LAK on r2SCAN geometries predicts that an O atom (bonded to 1 In and 2 Ga; 3.63 Å from the defect) at an O vacancy holding two H (charge 0; as two H on metals; the missing O was bonded to 2 In, 1 Ga and 1 Zn; nearest metals Ga at 1.7 Å, Zn at 2.1 Å, In at 2.5 Å, In at 2.8 Å and Ga at 2.9 Å) in low-density non-crystalline InGaZnO4 (mass density 5.53 g/cm³) (remark: such values missed their lab check; a learned potential made the glass) has a ¹⁷O quadrupole coupling C_Q (eQV_zz/h) of 5.19 MHz.